Computed values

Q: What does RPBE give for Ru diffusion along the Σ5 (001) twist grain boundary in fcc Rh (remark: the same calculation in r2SCAN missed its lab check; may depend on the cell's width)?
A: The activation energy Q for diffusion parallel to [310], incl. any defect formation is 2.04 eV.

Task: estimate the r2SCAN meta-GGA result for Al diffusion along the (11-23)[1-100] symmetric tilt grain boundary in hcp Ru (remark: this method missed its lab check).
Answer: activation energy Q for diffusion parallel to [1-100], incl. any defect formation 2.26 eV, activation energy Q for diffusion parallel to [11-2-2], incl. any defect formation 2.79 eV, change in diffusion activation energy from bulk to boundary (direction of lowest activation energy) -2.50 eV and Ea,gb(min) − Ea,bulk + ΔE_seg -3.28 eV

Q: What does DFT (PBEsol) give for Pd diffusion in the fcc Cu matrix, away from grain boundaries (remark: the same calculation in r2SCAN missed its lab check)?
A: The diffusion activation energy Q, including any defect formation is 2.20 eV.

Q: What does r2SCAN meta-GGA give for Al diffusion in bulk fcc Ir (remark: this method missed its lab check)?
A: The diffusion activation energy Q, including any defect formation is 4.11 eV.